Calculated properties

bare (110) face of tungsten, reaction [C7H5O]* + MoCl5 → Cl* + [C7H5O]MoCl4* at a full inhibitor layer of benzaldehyde (bound by benzaldehyde → C7H5O* + ½ H2; 2.0 per nm²), surface cell area 1.48 nm², p = 10 Pa | transition-state theory on r2SCAN+rVV10 (remark: not checked against measurements; the product can fall back, so it assumes a further step that takes 1 s; with estimated vibrations) | log10(r_net / s⁻¹) per site at 250 °C, competing reactions neglected: -0.4 | log10(r_net / s⁻¹) per site at 400 °C, competing reactions neglected: 1.0 | log10(r_net / s⁻¹) per site at 550 °C, competing reactions neglected: 0.4
bare a-Al2O3, reaction Ru(EtCp)2 → Ru(EtCp)* + EtCp* (Ru(EtCp)2 = bis(ethylcyclopentadienyl)ruthenium), surface cell area 1.11 nm², p = 10 Pa | transition-state theory on HSE06-D3(BJ)//r2SCAN+rVV10 (remark: r2SCAN+rVV10 missed its lab check on sticking probabilities; includes a rearrangement of the surface; one patch of a glass that a learned potential made; the product can fall back, so it assumes a further step that takes 1 s; the saddle covers only part of the step) | log10(r_net / s⁻¹) per site at 150 °C, competing reactions neglected: -20.5 | log10(r_net / s⁻¹) per site at 250 °C, competing reactions neglected: -16.4 | log10(r_net / s⁻¹) per site at 350 °C, competing reactions neglected: -14.7 | log10(r_net / s⁻¹) per site at 450 °C, competing reactions neglected: -14.5
methylated amorphous SiO2 with 2.8 Si-CH3/nm² and 1.4 OH/nm² (model of SiOCH), reaction O-H* + SiH3(NSi2H6) → O-SiH3* + disilazane, surface cell area 1.45 nm², p = 10 Pa | transition-state theory on r2SCAN+rVV10 (remark: this method missed its lab check on sticking probabilities; one patch of a glass that a learned potential made; the slab may have a lower form) | log10(r_net / s⁻¹) per site at 150 °C, competing reactions neglected: -6.9 | log10(r_net / s⁻¹) per site at 250 °C, competing reactions neglected: -5.8 | log10(r_net / s⁻¹) per site at 350 °C, competing reactions neglected: -5.1 | log10(r_net / s⁻¹) per site at 450 °C, competing reactions neglected: -4.5
amorphous Si3N4 with surface densities of 4.3 NH2 and 4.3 NH per nm², reaction C4H11N* → C4H8 + H2N* + H* at a full inhibitor layer of butylamine (bound by BuNH2 → C4H11N*; 1.7 per nm²), simulation cell cross-section 1.16 nm² | transition-state theory on HSE06-D3(BJ)//r2SCAN+rVV10 (remark: r2SCAN+rVV10 missed its lab check on layers' densities and losses; its edge-sharing tetrahedra may be unusually reactive; one patch of a glass that a learned potential made; other bonds change too; the initial surface has a lower form; the loss may only thin the layer; the slab has a lower form) | log10(r_net / s⁻¹) per site at 150 °C, competing reactions neglected: -5.9 | log10(r_net / s⁻¹) per site at 250 °C, competing reactions neglected: -2.4 | log10(r_net / s⁻¹) per site at 350 °C, competing reactions neglected: 0.1 | log10(r_net / s⁻¹) per site at 450 °C, competing reactions neglected: 1.9
bare (0001) face of ruthenium, reaction C6H6N* + NH3 → aniline + NH2* at a full inhibitor layer of aniline (bound by aniline → C6H6N* + ½ H2; 1.9 per nm²), surface cell area 1.57 nm², p = 10 Pa | transition-state theory on r2SCAN+rVV10 (remark: this method missed its lab check on layers' densities and losses; the loss may only thin the layer) | log10(r_net / s⁻¹) per site at 150 °C, competing reactions neglected: -18.8 | log10(r_net / s⁻¹) per site at 250 °C, competing reactions neglected: -13.9 | log10(r_net / s⁻¹) per site at 350 °C, competing reactions neglected: -10.5 | log10(r_net / s⁻¹) per site at 450 °C, competing reactions neglected: -8.1
amorphous HfO2 with 6.7 OH/nm², reaction C3H9OSi* + H2 → C3H10OSi + H* at a full inhibitor layer of (dimethylamino)trimethylsilane (bound by SiMe3(NMe2) + H* → SiC3H9* + C2H7N; 2.5 per nm²), surface cell area 1.19 nm², p = 10 Pa | transition-state theory on optB88-vdW//r2SCAN+rVV10 (remark: r2SCAN+rVV10 missed its lab check on layers' densities and losses; one patch of a glass that a learned potential made) | log10(r_net / s⁻¹) per site at 150 °C, competing reactions neglected: -18.1 | log10(r_net / s⁻¹) per site at 250 °C, competing reactions neglected: -13.9 | log10(r_net / s⁻¹) per site at 350 °C, competing reactions neglected: -11.3 | log10(r_net / s⁻¹) per site at 450 °C, competing reactions neglected: -9.5
amorphous TiO2 with 4.1 OH per nm², reaction O-H* + Mo(NtBu)2(NMe2)2 → O-Mo(NtBu)2(NMe2)* + HNMe2 (Mo(NtBu)2(NMe2)2 = bis(tert-butylimido)bis(dimethylamido)molybdenum), 1.46 nm² cell, gas at 10 Pa | transition-state theory on rev-vdW-DF2//r2SCAN+rVV10 (remark: this method missed its lab check on sticking probabilities; a lower path may exist; one patch of a glass that a learned potential made; with estimated vibrations) | log10(r_net / s⁻¹) per site at 150 °C, competing reactions neglected: 4.1 | log10(r_net / s⁻¹) per site at 250 °C, competing reactions neglected: 3.4 | log10(r_net / s⁻¹) per site at 350 °C, competing reactions neglected: 2.0 | log10(r_net / s⁻¹) per site at 450 °C, competing reactions neglected: 0.9
bare (111) face of copper, reaction RuCp2 → C10H9Ru* + H* (by C-H scission; RuCp2 = bis(cyclopentadienyl)ruthenium) at a full inhibitor layer of butanethiol (bound by BuSH → C4H9S* + ½ H2; 6.1 per nm²), less one molecule per cell,, surface cell area 1.48 nm², p = 10 Pa | transition-state theory on optB88-vdW//r2SCAN+rVV10 (remark: not checked against measurements; assumes that the H is carried off; with estimated vibrations) | log10(r_net / s⁻¹) per site at 150 °C, competing reactions neglected: -22.8 | log10(r_net / s⁻¹) per site at 250 °C, competing reactions neglected: -18.4 | log10(r_net / s⁻¹) per site at 350 °C, competing reactions neglected: -15.3
OH-terminated a-WO3 (4.1 OH/nm²) as a model for tungsten native oxide, reaction MoCl5 → MoCl4* + Cl*, surface cell area 1.46 nm², p = 10 Pa | transition-state theory on r2SCAN+rVV10 (remark: this method missed its lab check on sticking probabilities; one patch of a glass that a learned potential made; the product can fall back, so it assumes a further step that takes 1 s; the saddle may be that of another motion; with estimated vibrations) | log10(r_net / s⁻¹) per site at 150 °C, competing reactions neglected: -3.0 | log10(r_net / s⁻¹) per site at 250 °C, competing reactions neglected: -3.6 | log10(r_net / s⁻¹) per site at 350 °C, competing reactions neglected: -5.2 | log10(r_net / s⁻¹) per site at 450 °C, competing reactions neglected: -6.3
amorphous-like RuO2 layer on Ru(0001) with 3.8 surface OH per nm² (modelling Ru's native oxide), reaction Ru(tmm)(CO)3 → Ru(tmm)(CO)2* + CO (Ru(tmm)(CO)3 = tricarbonyl(trimethylenemethane)ruthenium), surface cell area 1.57 nm², p = 10 Pa | transition-state theory on optB88-vdW//r2SCAN+rVV10 (remark: r2SCAN+rVV10 missed its lab check on sticking probabilities; includes a change of the surface's moments; its electronic state is in doubt; one patch of a glass that a learned potential made; other bonds change too; the adsorbed molecule has a nearly broken bond; the adsorbed product is no minimum; with estimated vibrations) | log10(r_net / s⁻¹) per site at 150 °C, competing reactions neglected: -5.2 | log10(r_net / s⁻¹) per site at 250 °C, competing reactions neglected: -4.4 | log10(r_net / s⁻¹) per site at 350 °C, competing reactions neglected: -3.8 | log10(r_net / s⁻¹) per site at 450 °C, competing reactions neglected: -3.4
Si(100)-(2×1), with one H on each dimer atom, reaction Si-H* + Ge2H6 → Si-GeH3* + GeH4, 1.18 nm² cell, gas at 10 Pa | transition-state theory on ωB97M-V//r2SCAN+rVV10 (remark: r2SCAN+rVV10 missed its lab check on sticking probabilities; an upper limit; with estimated vibrations) | log10(r_net / s⁻¹) per site at 150 °C, competing reactions neglected: -26.5 | log10(r_net / s⁻¹) per site at 250 °C, competing reactions neglected: -21.3 | log10(r_net / s⁻¹) per site at 350 °C, competing reactions neglected: -17.7 | log10(r_net / s⁻¹) per site at 450 °C, competing reactions neglected: -15.1
amorphous MoO3 with 4.1 OH per nm² (a model of molybdenum's native oxide), reaction MoF6 → MoF5* + F* (with one of the surface's OH pulled off it and onto the Mo, so that the unit has no bond to the surface), 1.46 nm² cell, gas at 10 Pa | transition-state theory on optB88-vdW//r2SCAN+rVV10 (remark: r2SCAN+rVV10 missed its lab check on sticking probabilities; a product has no bond to the surface, and might desorb; from a constrained structure, not a true saddle; one patch of a glass that a learned potential made; the product can fall back, so it assumes a further step that takes 1 s; with estimated vibrations) | log10(r_net / s⁻¹) per site at 150 °C, competing reactions neglected: -5.0 | log10(r_net / s⁻¹) per site at 250 °C, competing reactions neglected: -6.4 | log10(r_net / s⁻¹) per site at 350 °C, competing reactions neglected: -7.4 | log10(r_net / s⁻¹) per site at 450 °C, competing reactions neglected: -8.1
amorphous Si2N2O (1.7 NH2/nm², 3.4 OH/nm², 3.4 NH/nm²), reaction N-H* + MoCl5 → N-MoCl4* + HCl at a full inhibitor layer of (dimethylamino)trimethylsilane (bound by SiMe3(NMe2) + H* → SiC3H9* + C2H7N; 2.5 per nm²), surface cell area 1.18 nm², p = 10 Pa | transition-state theory on optB88-vdW//r2SCAN+rVV10 (remark: not checked against measurements; its edge-sharing tetrahedra may be unusually reactive; one patch of a glass that a learned potential made; the slab has a lower form; with estimated vibrations) | log10(r_net / s⁻¹) per site at 250 °C, competing reactions neglected: -3.1 | log10(r_net / s⁻¹) per site at 400 °C, competing reactions neglected: -3.1 | log10(r_net / s⁻¹) per site at 550 °C, competing reactions neglected: -3.1
Si0.5Ge0.5(100)(2×1) at 1 ML H coverage (one H on each dimer atom), reaction Ge-H* + Hf(NMe2)4 → Ge-Hf(NMe2)3* + HNMe2 (Hf(NMe2)4 = tetrakis(dimethylamido)hafnium), surface cell area 1.22 nm², p = 10 Pa | transition-state theory on optB88-vdW//r2SCAN+rVV10 (remark: r2SCAN+rVV10 missed its lab check on sticking probabilities; one random arrangement of the alloy) | log10(r_net / s⁻¹) per site at 150 °C, competing reactions neglected: 3.4 | log10(r_net / s⁻¹) per site at 250 °C, competing reactions neglected: 2.3 | log10(r_net / s⁻¹) per site at 350 °C, competing reactions neglected: 1.6 | log10(r_net / s⁻¹) per site at 450 °C, competing reactions neglected: 1.1
TiN(100) (clean surface), reaction aniline → C6H6N* + H* (by C-H scission, with the H going to the surface's N), surface cell area 1.16 nm², p = 10 Pa | transition-state theory on rev-vdW-DF2//r2SCAN+rVV10 (remark: this method missed its lab check on sticking probabilities; the product can fall back, so it assumes a further step that takes 1 s; with estimated vibrations) | log10(r_net / s⁻¹) per site at 150 °C, competing reactions neglected: -16.0 | log10(r_net / s⁻¹) per site at 250 °C, competing reactions neglected: -15.5 | log10(r_net / s⁻¹) per site at 350 °C, competing reactions neglected: -15.2 | log10(r_net / s⁻¹) per site at 450 °C, competing reactions neglected: -15.0